Crystal	Symmetry	Case	Method	Remark	Result	lab value
In5Au3Ag3Pt	P3m1	-	AM05	doubtful: it includes the strain energy of another functional's geometry	ΔEf -0.04 eV atom⁻¹	-
GaIrCr	P3m1	-	DFT-r2SCAN	-	vt (polycrystal) 2.194 km s⁻¹; ΘD (elastic) 304.4 K	-
Cu2BaSi	Pmmn	-	MACE-MPA-0 (machine-learned potential)	-	volume per atom 22.0 Å³ per atom	-
AlZnV4C2	P-6m2	+1% uniaxial strain along [1-100]	DFT-HSE06	-	calculated E_gap 0.00 eV	-
FeLiCs2Cl6	Fm-3m	-	DFT-PBEsol	not the ground state; doubtful	CBM effective mass 2.62 mₑ	-
Hg5CdTe6	P3m1	-	PET-OMAD-S (machine-learned potential)	-	volume per atom 34.6 Å³ per atom	-
LaAg3As2	P-3m1	-	DFT-PBEsol	-	lowest Γ-point phonon frequency excluding acoustic modes (imaginary reported as negative) 75.89 cm^-1; reflectance R at λ = 589 nm 52.70 %; refractive index n (λ = 589 nm) 3.678; extinction coefficient at 589 nm 3.036; refractive index n (λ = 193 nm) 1.529; extinction coefficient at 193 nm 1.989	-
NiPt2Fe	P4/mmm	+2.25% shear strain between [110] and [001]	DFT (LDA)	-	net magnetic moment μ 1.11 Bohr magnetons per atom	-
Mo4Cr2Ta3	P-3m1	+2.25% uniaxial strain along [1-100]	optPBE-vdW	-	DOS within ~0.2 eV of EF 0.616 states/eV per atom	-
MoSe2	P-6m2	at 2 GPa	AK13	-	directionally averaged hole effective mass (harmonic mean) 1.032 mₑ; median energy of optical excitations 3.671 eV	MoSe2 (phase not stated): hole mass 0.75 m_e (monolayer, spin-resolved, heavier of two spin-split valence bands)
RhFeTi4	P4/mmm	-	DFT-r2SCAN	-	reflectance R at λ = 589 nm 61.77 %; refractive index n (λ = 589 nm) 3.992; extinction coefficient at 589 nm 4.105; refractive index n (λ = 193 nm) 0.861; extinction coefficient at 193 nm 2.466	-
CoFeTi2	P4/mmm	-	DFT-PBEsol	-	theoretical density 6.995 g/cm³; nearest-neighbor distance averaged over all atoms 2.529 angstrom; lattice parameter along the a axis 2.924 angstrom; cell parameter along the c axis 5.846 angstrom; average nearest-neighbor distance at the 14-coordinate Co site 2.704 angstrom	-
H3CdSBr3	P1	on the lattice of H3CdSI3	DFT (LDA)	-	CBM effective mass 0.38 mₑ	-
Hf3C2	P4/mbm	-	LAK	doubtful: it includes the strain energy of another functional's geometry	ΔEf -0.31 eV atom⁻¹	-
SnMgP2O8	C2/m	-1% biaxial strain in the (010) plane	MACE-MPA-0 (machine-learned potential)	-	volume per atom 11.8 Å³ per atom	-
InMnF6	R-3m	-	DFT-PBEsol	-	nearest-neighbor distance averaged over all atoms 1.899 angstrom; average nearest-neighbor distance at the 6-coordinate Mn site 1.805 angstrom	-